1. KPt4Ga8 (I4/m): DFT-PBE theoretical density 8.32 g cm⁻³, E_coh 3.82 eV per atom, DOS at EF 0.34 per eV per atom
2. rubidium cadmium chloride (No. 62): r2SCAN+rVV10 theoretical density 3.80 g cm⁻³, energy relative to competing phases -26 meV atom⁻¹, E_coh 3.05 eV per atom
3. Tl₂BaTe₂ (No. 166): optB88-vdW theoretical density 6.75 g cm⁻³
4. KNiCoTe₂ (No. 119): DFT-r2SCAN theoretical density 5.61 g cm⁻³, energy relative to competing phases 84 meV atom⁻¹, E_coh 3.36 eV per atom, DOS at EF 0.45 per eV per atom
5. LuPtAl2 (Cmcm): DFT-r2SCAN theoretical density 9.69 g cm⁻³, E_coh 5.36 eV per atom, DOS at EF 0.33 per eV per atom
6. Ni₇O₈ (No. 65): r2SCAN+U theoretical density 6.29 g cm⁻³, energy relative to competing phases 51 meV atom⁻¹
7. NaYRh₆B₄ (No. 191): DFT-r2SCAN theoretical density 8.34 g cm⁻³, E_coh 5.85 eV per atom, DOS at EF 0.16 per eV per atom
8. Na5CoO4F2 (C2/c): DFT-r2SCAN theoretical density 2.94 g cm⁻³, energy relative to competing phases 45 meV atom⁻¹, E_coh 3.82 eV per atom
9. ZnBeS₂ (No. 26): DFT-PBE theoretical density 3.35 g cm⁻³, energy relative to competing phases 28 meV atom⁻¹, E_coh 3.66 eV per atom
10. PtSeS (P212121): r2SCAN+D4 theoretical density 7.80 g cm⁻³
11. Na2SnS3 (Cc): DFT-r2SCAN theoretical density 2.69 g cm⁻³, E_coh 3.35 eV per atom [experiment: Na2SnS3 (α (low-temperature), monoclinic, C2/c): density = 3.43 g/cm³ (calculated from X-ray cell)]
12. inverse spinel nickel manganite (No. 74): r2SCAN+rVV10 theoretical density 5.35 g cm⁻³, energy relative to competing phases 12 meV atom⁻¹, E_coh 5.19 eV per atom
13. TcO(SO₄) (No. 33): DFT-r2SCAN theoretical density 3.75 g cm⁻³, energy relative to competing phases -46 meV atom⁻¹, E_coh 4.79 eV per atom
14. ZnSiSb₂ (No. 122): r2SCAN+rVV10 theoretical density 5.16 g cm⁻³, energy relative to competing phases 40 meV atom⁻¹, E_coh 3.02 eV per atom
15. LiMg₂AlS₄ (No. 31): DFT-PBE theoretical density 2.01 g cm⁻³, energy relative to competing phases 2 meV atom⁻¹, E_coh 3.90 eV per atom
16. Ga₂SnTeSe₂ (No. 156): r2SCAN+rVV10 theoretical density 5.21 g cm⁻³, energy relative to competing phases 77 meV atom⁻¹, E_coh 3.37 eV per atom